compound, space group, case, theory, result
D019 ZrNi3, P63/mmc, "neutral Zr vacancy, 24-atom cell", DFT-PBEsol, density of states within about 0.4 eV of the Fermi level 1.142 states/eV per atom
Ta2NbC2Si, I4mm, "Hf substituting for Nb, 1 in 5", BLYP, density of states within about 0.4 eV of the Fermi level 0.344 states/eV per atom
hexagonal ReFe3, "P6_3/mmc, hexagonal", "point defect Cd_Re, 25% Cd", rVV10, density of states within about 0.4 eV of the Fermi level 1.199 states/eV per atom; spin polarisation near the Fermi level -16.13 %; net spin moment of the cell 7.802 μB; largest spin moment on one atom 1.623 μB
tetragonal LiAg, "I4_1/amd, tetragonal", -, LAK, density of states within about 0.4 eV of the Fermi level 0.293 states/eV per atom